Simulation summary

formula; case; functional; remark; equilibrium length of the newly formed Si-Cl bond in the optimized product structure [Å]
Si(111) with one F bonded to every outermost Si atom; "etch step (*Si)2SiF2 + Cl(g) → (*Si)SiClF2 + *Si• (Cl• breaking the Si-Si back bond; once the site has reacted with 1 F2), 1.15 nm² supercell"; r2SCAN+rVV10; "an adsorbed atom starts beneath the surface; its electronic state is in doubt"; 2.02